First-principles data

| crystal | system | theory | result |
|---|---|---|---|
| substitutional Ga at the Si site 4.4 Å below the Co/Si-terminated CoSi(100) surface | - | rev-vdW-DF2 | height of Ga above the clean surface's top atoms -4.38 Å; displacement of Ga from the lattice site 0.01 Å; distance from Ga to the nearest Co 2.38 Å; distance from Ga to the nearest Si 2.72 Å; Bader charge of Ga 0.37 e; largest displacement of a host atom 0.08 Å |
| substitutional Ga at a site 4.6 Å below the Ta(110) surface | - | rev-vdW-DF2 | height of Ga above the clean surface's top atoms -4.57 Å; displacement of Ga from the lattice site 0.00 Å; distance from Ga to the nearest Ta 2.86 Å; Bader charge of Ga -0.63 e; largest displacement of a host atom 0.04 Å |
| Ga in place of one Mo atom 1.7 Å below the Si-terminated hexagonal MoSi2(10-11) surface | Ga relaxes off the site | rev-vdW-DF2 | height of Ga above the clean surface's top atoms 0.24 Å; displacement of Ga from the lattice site 2.15 Å; distance from Ga to the nearest Si 2.47 Å; distance from Ga to the nearest Mo 2.74 Å; Bader charge of Ga 0.24 e; largest displacement of a host atom 0.28 Å |
| substitutional Ga on one Si site 1.5 Å below the Si-terminated CoSi₂(111) surface | - | rev-vdW-DF2 | height of Ga above the clean surface's top atoms -1.45 Å; displacement of Ga from the lattice site 0.01 Å; distance from Ga to the nearest Co 2.37 Å; distance from Ga to the nearest Si 2.66 Å; Bader charge of Ga 0.42 e; largest displacement of a host atom 0.07 Å |